Calculated properties

## Zr2PdN (R-3m), on the lattice of Ti2PdN
TM results
theoretical band gap: 0.00 eV

## cubic zirconium rhodium phosphide (ZrRhP) (F4̄3m, No. 216)
PBEsol+DMFT results
theoretical band gap: 1.40 eV

## orthorhombic ZrRh₂Ga intermetallic (Immm, No. 71)
PBEsol+DMFT results
theoretical band gap: 0.00 eV

## trigonal Mg₂Cd₄SeTe₅ (P3m1, No. 156)
hybrid DFT (HSE06) results
theoretical band gap: 1.48 eV

## monoclinic Ni₂AuCu intermetallic (C2/m, No. 12)
DFT (r2SCAN) results
theoretical band gap: 0.00 eV

## rhombohedral Na₂SnTeO₆ (R3, No. 146), uniaxial strain ∥ [0001]: +2%, transverse dimensions constant
hybrid DFT (HSE06) results
theoretical band gap: 4.41 eV

## 3R-MoS₂ (R3m, No. 160)
MN15-L results
theoretical band gap: 1.05 eV

## KCsAl2Si2 (P4mm)
HSE12 results
theoretical band gap: 0.00 eV